We ran scalar-relativistic r²SCAN on the isolated neutral Hf–Re diatomic system (lowest of the calculated electronic states) and found that its HOMO level at 0.45 Å separation is -3.27 eV, its HOMO level at 0.5 Å separation is -2.94 eV, its HOMO level at 0.6 Å separation is -1.75 eV, its HOMO level at 0.7 Å separation is -1.84 eV, its HOMO level at 0.8 Å separation is -2.38 eV and its HOMO level at 0.9 Å separation is -2.63 eV.

We ran scalar-relativistic r²SCAN on an isolated pair of neutral I and Tl atoms (lowest electronic state found) and found that its HOMO level at 1.5 Å separation is -4.10 eV, its HOMO level at 1.6 Å separation is -4.28 eV, its HOMO level at 1.8 Å separation is -4.66 eV, its HOMO level at 2 Å separation is -5.09 eV, its HOMO level at 2.2 Å separation is -5.54 eV and its HOMO level at 2.4 Å separation is -5.92 eV.